The (11-20) facet of PbAs2O6 [P-31m, trigonal] (7.5 Å film) was studied in HSE06, where its calculated bandgap equals 4.37 eV.